Within transition-state theory on rev-vdW-DF2//r2SCAN+rVV10 (no better than guessing on published processes), the initial uptake of MoO2Br2 after the inhibitor aniline (100 Pa; a layer with a one-molecule gap in each cell wherever it stays) on bare TiN(100) vs. a-Al2O3, σ(OH) = 7.2 nm⁻² (partial pressure of the precursor: 10 Pa) (remark: this method missed its lab check on sticking probabilities; first steps on ideal surfaces, not a film's selectivity; one patch of a glass that a learned potential made; the slab has a lower form; this approach missed its lab check on selectivity; uptake on TiN(100) may be too high) is found to have a log₁₀(r(TiN(100))/r(Al2O3)), T = 250 °C of 0.0.